Compound	Space group	Functional	Result
CsFe2S3	Cmcm	r²SCAN+rVV10	∂E_g/∂p -33.0 meV/GPa; calculated band-gap deformation potential dE_g/d ln V 0.62 eV; calculated V(∂E_g^dir/∂V) 0.37 eV; log-log slope of magnetic moment versus volume 0.19; K 18.7 GPa
Rb4NaHg3F12	Im-3m	r2SCAN	V_zz(Rb) -1.34 ×10²¹ V/m²; Rb quadrupolar asymmetry parameter η_Q 0.00; Rb quadrupolar coupling magnitude 4.33 MHz; highest Rb NQR frequency 2.17 MHz; V_zz(Na) 0.00 ×10²¹ V/m²
Sc2CoNi	Fm-3m	r²SCAN+SOC	Sc orbital moment for magnetization along the a axis -0.005 μ_B; Co orbital moment for magnetization along the a axis 0.044 μ_B; Ni orbital moment for magnetization along the a axis 0.034 μ_B
ScZnAl2	Cmcm	r2SCAN	Im ε_inter at ħω = 0.5 eV 46; Im ε_inter at ħω = 0.75 eV 37; Im ε_inter at ħω = 1 eV 32; Im ε_inter at ħω = 1.25 eV 31; Im ε_inter at ħω = 1.5 eV 28; Im ε_inter at ħω = 2 eV 27